Calculated properties

Calculations on PbIn2O5 [Cmcm] with r²SCAN + SOC yield a spin-splitting energy ΔE (VB) of 0.00 meV, a valence-band spin-splitting coefficient α of 0.00 eV Å, a CB spin splitting of 0.00 meV and a CB spin-splitting coefficient α of 0.00 eV Å.